Crystal & Symmetry & System & Method & Remark & Result \\
\hline
Ge3SSeTe & Cm & neutral germanium interstitial, 24-atom cell, chemical potentials of the pure elements & DFT (r2SCAN) & doubtful: it includes the strain energy of another functional's geometry & formation energy 2.89 eV \\
HgZn2S2Se & R3m & (11-20) facet, film thickness 9.8 Å & DFT-PBEsol & - & electron affinity 4.28 eV \\
Ge2PN3 & P21 & - & TASK & - & hole mass (harmonic mean over directions) 0.558 m_e \\
ordered Ag3Ta0.5Nb0.5Te4 & P-4m2 & manganese at the silver position (site 1 of 3), substitution level 1/12 & DFT (r2SCAN) & - & net spin moment of the cell 4 μB; largest spin moment on one atom 4.016 μB \\
Sc4MoAl3 & I4/mmm & neutral Al vacancy (8-fold site), 32-atom cell, from the pure elements & DFT (r2SCAN) & - & formation energy 2.39 eV \\
Sc5Co4Pd & P4/mmm & (101) facet, film thickness 9.1 Å & DFT-PBEsol & - & calculated band gap 0.00 eV \\
Rh3BSn & P4/mbm & - & DFT-PBEsol & - & formation energy -0.45 eV/atom \\
corundum-type titanium(III) oxide & R-3c & lithium at the titanium position, substitution level 1/16 & DFT-PBEsol & - & density of states within about 0.4 eV of the Fermi level 0.465 states/eV per atom \\